We ran r2SCAN+U on MoNaO2 (P63/mmc, #194) and found that its V/N is 12 Å^3/atom.

We ran DFT (r2SCAN) on Zr6AsS4 (C2/m) and found that its V/N is 19 Å^3/atom.

We ran DFT (r2SCAN) on PbGeF6 (R-3, #148) and found that its V/N is 13 Å^3/atom.

When SnNi5Te2 (I4/mmm, #139) is calculated with r2SCAN+rVV10, the V/N is 17 Å^3/atom.

When In2SbTe4 (R-3m, #166) is calculated with rVV10, the V/N is 33 Å^3/atom.

We ran DFT (r2SCAN) on NiNa6Si2 (P-3m1, #164) and found that its V/N is 30 Å^3/atom.

When Zn4Si (I4/m, #87) is calculated with DFT (r2SCAN), the V/N is 15 Å^3/atom.

We ran DFT (r2SCAN) on Rh3SrB2 (P6/mmm, #191) and found that its V/N is 13 Å^3/atom.